DFT results

| Formula | Space group | System | Functional | Quadrupole coupling constant of ⁶⁷Zn [MHz] | Site spin magnetisation (Voronoi-cell integration) [electrons] |
|---|---|---|---|---|---|
| wurtzite ZnO | P63mc | N on O's site next to a vacancy of Zn, charge +1, spin 1, about C1 symmetry, nucleus: Zn with 3 O at 1.93 to 1.96 Å and 1 N at 2.19 Å, 2.19 Å from the atom with the most spin | DD-PBE0 on HSE06 geometries | 27.9 | 0.052 |